crystal	space group	system	functional	remark	result
MoSeS	No. 164	-	r2SCAN+D4	-	modulus of rigidity 35 GPa; Young's modulus (Y) 86 GPa
Pd13B2	P-1	-	r²SCAN	-	modulus of rigidity 38 GPa; Young's modulus (Y) 105 GPa
CaMgSi	Pnma	-	r²SCAN	-	bulk modulus B 53 GPa
SrLa$_{4}$Pt$_{4}$	No. 87	H in an interstitial position	r²SCAN	-	difference in total cell magnetic moment (with minus without one interstitial H atom) 0.00 μ_B
Hf7As4	C2/m	-	OFR2	-	ΔH$_{f}$ -0.9 eV atom⁻¹
LaNdZr2O7	Imma	-	r²SCAN	4f moments left out	magnetic moment per atom 0.0 Bohr magnetons per atom
Hf2TiCo2Si3	Cmcm	-	r²SCAN	the magnetic order is undecided	magnetic moment per atom 0.0 Bohr magnetons per atom
InSnSe	R-3m	-	HSE06	-	calculated E$_{gap}$ 0.0 eV